1. COOH* dissociation into CO* and OH* on Ir(111): harmonic transition-state theory on rev-vdW-DF2 (remark: this method missed its lab check on barriers) decadic logarithm of the forward rate coefficient in s⁻¹ at 200 °C 9.0, decadic logarithm of the forward rate coefficient in s⁻¹ at 300 °C 9.8, decadic logarithm of the forward rate coefficient in s⁻¹ at 400 °C 10.4, lg(k_rev/s⁻¹) at 300 °C, site-normalised, unit coverages 6.3
2. TiN(100) (clean surface), tetrakis(dimethylamido)hafnium adsorbed on a full inhibitor layer of butanal (bound by butanal → C4H7O* + ½ H2; 5.6 per nm²), surface cell area 1.78 nm²: optB88-vdW//r2SCAN+rVV10 (remark: not checked against measurements) adsorption energy for molecular (undissociated) adsorption, negative if favourable -0.96 eV
3. C on O's site in a stack of amorphous Al2O3 between Mo(110) electrodes with 6.2 more O per nm², 8.9 Å from the electrode's outer plane at interface 1, in the amorphous Al2O3, at a site bonded to 3 Al, 8.9×10¹³ per cm²: hybrid DFT (HSE06) (remark: one site in one model; a lone defect's would differ; not checked against measurements) energy to form the defect with electrons exchanged at the electrode Fermi level and atoms with graphite and free O2 molecules 7.93 eV
4. gas-phase reaction TeCl(NiPr2) → TeCl + NiPr2: ωB97M-V//PBE0-D3(BJ) (remark: not checked against measurements; spin-orbit coupling is treated only roughly) BDE at 298 K 189.7 kJ mol⁻¹, reaction Gibbs free energy at 298 K and 1 bar 137 kJ mol⁻¹, reaction Gibbs free energy at 500 K and 1 bar 101 kJ mol⁻¹, reaction Gibbs free energy at 700 K and 1 bar 65 kJ mol⁻¹